Th-doped Σ11 (113)[1-10] symmetric tilt grain boundary in fcc Ir, solute on the Ir site 1.3 Å away from the interface plane, boundary area of 0.86 nm² per solute atom / DFT (r2SCAN) (remark: this method missed its lab check) / impurity segregation energy with respect to the substitutional position in bulk Ir (negative = attractive) -0.91 eV